DFT results

Q: What does HSE06 hybrid DFT give for a P substitutional on Ge in Ge4SeS3 in P-1 (an ordered alloy, on the 2i site with 2 S + 1 Se neighbours at a mean 2.47 Å)?
A: The shortest P–S separation, defect charge +1 is 2.14 Å, the magnitude of the P displacement from its lattice site for defect charge +1 is 0.33 Å, the shortest P–S separation, defect charge -1 is 2.15 Å and the magnitude of the P displacement from its lattice site for defect charge -1 is 0.84 Å.